DFT results

According to PBEsol, hexagonal chromium disilicide (-1.5% isotropic strain within the (0001) plane) has a theoretical lowest direct bandgap of 0.613 eV. When unstrained CrSi2 (P6222) is measured, the smallest direct gap is 0.67 eV (optical absorption).

According to HSE06, trigonal Sr3SeTe2 (P-3m1, #164) (with the lattice vectors of Ba3SeTe2) has a theoretical bandgap energy of 2.8 eV.

According to PBEsol+DMFT, tetragonal BaMn2As2O (P4/mmm, #123) has a maximum long-time d-shell magnetic moment in the paramagnetic phase of 3.585 μB and a largest instantaneous d-shell magnetic moment of 3.762 μB.

According to PET-OMat-S (machine-learned potential), tetragonal mercuric tungstate (I41/a, #88) has a lowest zone-centre optic mode frequency (negative when imaginary) of 54.97 1/cm.